Computed values

With r2SCAN-D4/SMD//B3LYP-D4 with no outer waters and a literature proton hydration energy, we obtain for the acid dissociation equilibrium C$_{2}$H$_{2}$O$_{4}$ ⇌ H⁺ + C$_{2}$HO$_{4}$⁻ in aqueous solution (ligand, in any protonation state: oxalate) (remark: the same calculation in ωB97M-V/SMD missed its lab check; the method's mean absolute error on like measurements is 3.4 log units) an acid dissociation constant (pKa) at 25 °C of -0.6.
With DLPNO-CCSD(T)/CBS//B3LYP-D4 plus ωB97M-V/SMD solvation with no outer waters and a literature proton hydration energy, we obtain for the ionization of [MoO$_{2}$(H$_{2}$O)$_{4}$]²⁺ in water to H⁺ and the conjugate base [MoO$_{2}$(OH)(H$_{2}$O)$_{3}$]⁺ (remark: the same calculation in ωB97M-V/SMD missed its lab check; the method's mean absolute error on like measurements is 4.4 log units) an acid dissociation constant (pKa) at 25 °C of -10.3.
With r2SCAN-D4/SMD//B3LYP-D4 with no outer waters and a literature proton hydration energy, we obtain for the ionization of [AuCl(H$_{2}$O)$_{3}$]²⁺ in water to H⁺ and the conjugate base [AuCl(OH)(H$_{2}$O)$_{2}$]⁺ (remark: the same calculation in ωB97M-V/SMD missed its lab check; the method's mean absolute error on like measurements is 4.0 log units) an acid dissociation constant (pKa) at 25 °C of -15.6.
Calculations on the acid dissociation equilibrium C$_{2}$H$_{4}$N$_{4}$ ⇌ H⁺ + C$_{2}$H$_{3}$N$_{4}$⁻ in aqueous solution (ligand, in any protonation state: 3-amino-1,2,4-triazole) with PBE0-D3(BJ)/SMD//B3LYP-D4 with 12 explicit outer waters (remark: the method's mean absolute error on like measurements is 1.6 log units) yield an acid dissociation constant (pKa) at 25 °C of 10.2.
Calculations on the aqueous deprotonation reaction [Ag(NH$_{2}$OH)(H$_{2}$O)$_{3}$]⁺ → [Ag(NH$_{2}$OH)(OH)] + H⁺ + 2 H$_{2}$O (ligand, in any protonation state: hydroxylamine) with ωB97M-V/SMD//B3LYP-D4 with no outer waters and a literature proton hydration energy (remark: this method missed its lab check; the method's mean absolute error on like measurements is 4.1 log units) yield an acid dissociation constant (pKa) at 25 °C of 8.7 and a Δ$_{r}$G⦵(25 °C) of 49.4 kJ/mol.
Calculations on the ionization of [GaF(H$_{2}$O)$_{5}$]²⁺ in water to H⁺ and the conjugate base [GaF(OH)(H$_{2}$O)$_{4}$]⁺ with ωB97M-V/SMD//B3LYP-D4 with 12 explicit outer waters (remark: this method missed its lab check; the method's mean absolute error on like measurements is 1.6 log units) yield an acid dissociation constant (pKa) at 25 °C of 4.2 and a Δ$_{r}$G⦵(25 °C) of 24.2 kJ/mol.
With r2SCAN-D4/SMD//B3LYP-D4 with 12 explicit outer waters, we obtain for the aqueous equilibrium [Fe(C3H4N2)(H2O)5]²⁺ ⇌ [Fe(C3H4N2)(OH)(H2O)4]⁺ + H⁺ (ligand, in any protonation state: pyrazole) (remark: the same calculation in ωB97M-V/SMD missed its lab check; the method's mean absolute error on like measurements is 2.6 log units) an acid dissociation constant (pKa) at 25 °C of 3.6.
Calculations on the deprotonation of [Ru(HO$_{2}$)(OH)$_{3}$(H$_{2}$O)$_{2}$] to [Ru(HO$_{2}$)(OH)$_{4}$(H$_{2}$O)]⁻ and H⁺ in aqueous solution (ligand, in any protonation state: peroxide) with PBE0-D3(BJ)/SMD//B3LYP-D4 with 12 explicit outer waters (remark: the same calculation in ωB97M-V/SMD missed its lab check; the method's mean absolute error on like measurements is 2.2 log units) yield an acid dissociation constant (pKa) at 25 °C of 4.9.
With ωB97M-V/SMD//B3LYP-D4 with 12 explicit outer waters plus a DLPNO-CCSD(T) correction found without them, we obtain for the deprotonation of aqueous C$_{4}$H$_{6}$NO$_{4}$⁻ to give C$_{4}$H$_{5}$NO$_{4}$²⁻ and H⁺ (ligand, in any protonation state: L-aspartate) (remark: the method's mean absolute error on like measurements is 1.0 log units) an acid dissociation constant (pKa) at 25 °C of 9.5.
With PBE0-D3(BJ)/SMD//B3LYP-D4 with no outer waters and a literature proton hydration energy, we obtain for the reaction [In(SO$_{4}$)(H$_{2}$O)$_{5}$]⁺(aq) ⇌ [In(SO$_{4}$)(OH)(H$_{2}$O)$_{4}$](aq) + H⁺(aq) (ligand, in any protonation state: sulfate) (remark: the same calculation in ωB97M-V/SMD missed its lab check; the method's mean absolute error on like measurements is 4.1 log units) an acid dissociation constant (pKa) at 25 °C of 2.8.
With ωB97M-V/SMD//B3LYP-D4 with 12 explicit outer waters plus a DLPNO-CCSD(T) correction found without them, we obtain for the formation of [Zn(C$_{6}$H$_{4}$O$_{2}$)(OH)(H$_{2}$O)]⁻ from [Zn(C$_{6}$H$_{4}$O$_{2}$)(H$_{2}$O)$_{4}$] in aqueous solution with release of 2 H$_{2}$O and one H⁺ (ligand, in any protonation state: catecholate) (remark: the same calculation in ωB97M-V/SMD missed its lab check; the method's mean absolute error on like measurements is 1.9 log units) an acid dissociation constant (pKa) at 25 °C of 7.2.
With ωB97M-V/SMD//B3LYP-D4 with 12 explicit outer waters plus a DLPNO-CCSD(T) correction found without them, we obtain for the ionization of [Ga(CH$_{3}$N$_{5}$)(OH)(H$_{2}$O)$_{4}$]²⁺ in water to H⁺ and the conjugate base [Ga(CH$_{3}$N$_{5}$)(OH)$_{2}$(H$_{2}$O)$_{3}$]⁺ (ligand, in any protonation state: 5-aminotetrazolate) (remark: the same calculation in ωB97M-V/SMD missed its lab check; the method's mean absolute error on like measurements is 1.9 log units) an acid dissociation constant (pKa) at 25 °C of 4.5.
Calculations on the aqueous equilibrium C8H6O4 ⇌ C8H5O4⁻ + H⁺ (ligand, in any protonation state: phthalate) with ωB97M-V/SMD//B3LYP-D4 with 12 explicit outer waters (remark: the method's mean absolute error on like measurements is 1.1 log units) yield an acid dissociation constant (pKa) at 25 °C of 2.5 and a Δ$_{r}$G⦵(25 °C) of 14.3 kJ/mol.
With ωB97M-V/SMD//B3LYP-D4 with 12 explicit outer waters, we obtain for the aqueous equilibrium [NbO(H2PO4)(OH)2(H2O)2] ⇌ [NbO(HPO4)(OH)2(H2O)]⁻ + H2O + H⁺ (ligand, in any protonation state: phosphate) (remark: this method missed its lab check; the method's mean absolute error on like measurements is 1.6 log units) an acid dissociation constant (pKa) at 25 °C of 5.9 and a Δ$_{r}$G⦵(25 °C) of 33.6 kJ/mol.
Calculations on the reaction [Ru(NO$_{3}$)(H$_{2}$O)$_{5}$]⁺(aq) ⇌ [Ru(NO$_{3}$)(OH)(H$_{2}$O)$_{4}$](aq) + H⁺(aq) (ligand, in any protonation state: nitrate) with ωB97M-V/SMD//B3LYP-D4 with no outer waters and a literature proton hydration energy (remark: this method missed its lab check; the method's mean absolute error on like measurements is 4.1 log units) yield an acid dissociation constant (pKa) at 25 °C of 11.3 and a Δ$_{r}$G⦵(25 °C) of 64.5 kJ/mol.
With r2SCAN-D4/SMD//B3LYP-D4 with no outer waters and a literature proton hydration energy, we obtain for the ionization of [In(H$_{3}$SiO$_{4}$)(H$_{2}$O)$_{5}$]²⁺ in water to H⁺ and the conjugate base [In(H$_{3}$SiO$_{4}$)(OH)(H$_{2}$O)$_{4}$]⁺ (ligand, in any protonation state: silicate) (remark: the same calculation in ωB97M-V/SMD missed its lab check; the method's mean absolute error on like measurements is 4.0 log units) an acid dissociation constant (pKa) at 25 °C of 1.4.
With DLPNO-CCSD(T)/CBS//B3LYP-D4 plus ωB97M-V/SMD solvation with no outer waters and a literature proton hydration energy, we obtain for the acid dissociation equilibrium C$_{6}$H$_{6}$O$_{3}$ ⇌ H⁺ + C$_{6}$H$_{5}$O$_{3}$⁻ in aqueous solution (ligand, in any protonation state: maltolate) (remark: the same calculation in ωB97M-V/SMD missed its lab check; the method's mean absolute error on like measurements is 3.2 log units) an acid dissociation constant (pKa) at 25 °C of 14.9.
Calculations on the deprotonation of [Co(C$_{6}$H$_{6}$O$_{7}$)(H$_{2}$O)$_{3}$] to [Co(C$_{6}$H$_{5}$O$_{7}$)(H$_{2}$O)$_{3}$]⁻ and H⁺ in aqueous solution (ligand, in any protonation state: citrate) with r2SCAN-D4/SMD//B3LYP-D4 with 12 explicit outer waters (remark: the same calculation in ωB97M-V/SMD missed its lab check; the method's mean absolute error on like measurements is 2.6 log units) yield an acid dissociation constant (pKa) at 25 °C of 3.0.
With r2SCAN-D4/SMD//B3LYP-D4 with no outer waters and a literature proton hydration energy, we obtain for the acid dissociation equilibrium C$_{6}$H$_{6}$O$_{2}$ ⇌ H⁺ + C$_{6}$H$_{5}$O$_{2}$⁻ in aqueous solution (ligand, in any protonation state: catecholate) (remark: the same calculation in ωB97M-V/SMD missed its lab check; the method's mean absolute error on like measurements is 3.4 log units) an acid dissociation constant (pKa) at 25 °C of 11.8.
With ωB97M-V/SMD//B3LYP-D4 with 12 explicit outer waters plus a DLPNO-CCSD(T) correction found without them, we obtain for the acid dissociation [GeF$_{3}$(OH)(H$_{2}$O)$_{2}$] ⇌ [GeF$_{3}$(OH)$_{2}$]⁻ + H$_{2}$O + H⁺ in aqueous solution (remark: the same calculation in ωB97M-V/SMD missed its lab check; the method's mean absolute error on like measurements is 1.9 log units) an acid dissociation constant (pKa) at 25 °C of 2.9.
With PBE0-D3(BJ)/SMD//B3LYP-D4 with 12 explicit outer waters, we obtain for the loss of H⁺ and H$_{2}$O from [SrCl(H$_{2}$O)$_{7}$]⁺ to give [SrCl(OH)(H$_{2}$O)$_{5}$] in water (remark: the same calculation in ωB97M-V/SMD missed its lab check; the method's mean absolute error on like measurements is 2.2 log units) an acid dissociation constant (pKa) at 25 °C of 12.5.
With DLPNO-CCSD(T)/CBS//B3LYP-D4 plus ωB97M-V/SMD solvation with no outer waters and a literature proton hydration energy, we obtain for the aqueous equilibrium [Pb(NO3)(H2O)4]⁺ ⇌ [Pb(NO3)(OH)(H2O)2] + H2O + H⁺ (ligand, in any protonation state: nitrate) (remark: the same calculation in ωB97M-V/SMD missed its lab check; the method's mean absolute error on like measurements is 4.4 log units) an acid dissociation constant (pKa) at 25 °C of 4.2.
Calculations on the aqueous equilibrium C4H8NO4⁺ ⇌ C4H7NO4 + H⁺ (ligand, in any protonation state: L-aspartate) with ωB97M-V/SMD//B3LYP-D4 with no outer waters and a literature proton hydration energy (remark: this method missed its lab check; the method's mean absolute error on like measurements is 3.0 log units) yield an acid dissociation constant (pKa) at 25 °C of -0.7 and a Δ$_{r}$G⦵(25 °C) of -3.9 kJ/mol.
Calculations on the aqueous equilibrium [RuO4] + H2O ⇌ [RuO4(OH)]⁻ + H⁺ with ωB97M-V/C-PCM//B3LYP-D4 with no outer waters and a literature proton hydration energy (remark: the same calculation in ωB97M-V/SMD missed its lab check) yield an acid dissociation constant (pKa) at 25 °C of 21.5.